Simulation summary

monolayer of MoS2, with one top S in 16 missing, recoil ejection of S from the surface, individual trajectory of sulfur recoiling perpendicularly outward from the very top of the slab, initial kinetic energy 6.603 eV, 3 S–Mo bonds to the surface, 0 K, 1.40 nm² cell
functional: r2SCAN molecular dynamics
force pulling the S back (at 8.73 fs): 4.19 eV/Å
force pulling the S back (at 19.5 fs): 3.97 eV/Å
force pulling the S back (at 34.84 fs): 3.01 eV/Å
force pulling the S back (at 54.41 fs): 0.60 eV/Å
force pulling the S back (at 84.14 fs): 0.29 eV/Å